r2SCAN+rVV10//rev-vdW-DF2 gives the reaction Al(CH3CH(CH2)CH3)(iPr-amd)* → Al(CH3CH(CH2)CH3)* + iPr-amd* on Al-terminated Ni2Al3(10-11) (iPr-amd: N,N'-diisopropylacetamidinate) (remark: this method puts whole depositions too far uphill) a reaction energy relative to isolated adsorbed species, without coadsorbate interactions of -0.13 eV. ωB97M-V//r2SCAN+rVV10 predicts that the reaction O-H* + Mn(iPr-amd)2 → O-Mn(iPr-amd)* + HiPr-amd (first ligand exchange; iPr-amd = N,N'-diisopropylacetamidinato) on α-cristobalite SiO2(101) with 4.9 single silanols per nm² (1.63 nm² cell) (remark: not checked against measurements; a second program differs on some of this step's energies) has an overall reaction energy, from separated reactants to separated products of -0.88 eV, a reaction energy from separated reactants to adsorbed products, before desorption of -1.82 eV and a desorption energy of the gaseous product of 0.94 eV.